DFT results

Task: estimate the OFR2 result for Zn substituting for Ga in Mg4RhGa (I4/mcm) (1 in 4).
Answer: density of states within about 0.4 eV of the Fermi level 0.394 states/eV per atom

Q: What does r2SCAN+rVV10 give for a neutral Cd vacancy (next to 4 S) in Cd5S2Se3 (I-4m2) (30-atom cell, from the pure elements)?
A: The formation energy is 4.5 eV.

Task: estimate the rMS-RPBEl result for a neutral Pt vacancy (4-fold site) in Ba₂Pt₃AuGa₄ (P4̄m2) (30-site supercell, all Δμ = 0 relative to the elemental phases) (remark: doubtful: it includes the strain energy of another functional's geometry).
Answer: formation energy 1.2 eV

Q: What does HSE give for cadmium metastannate (010) (P2₁/m) (11.4 Å thick)?
A: The electron affinity is 4.4 eV.